| Formula | System | Theory | d(Te–O_carboxyl) [Å] | Shortest tellurium–hydroxide bond length [Å] | Greatest tellurium–oxygen distance to coordinated OH⁻ [Å] | Te–O distance to the aqua ligand [Å] |
|---|---|---|---|---|---|---|
| aqueous [Te(C₂H₃O₂)(OH)₃(H₂O)] complex | distorted square pyramidal, singlet, ligand bound by 1 carboxyl O; ligand, in any protonation state: acetate | B3LYP-D4/C-PCM with no outer waters | 2.366 | 1.943 | 1.995 | 2.682 |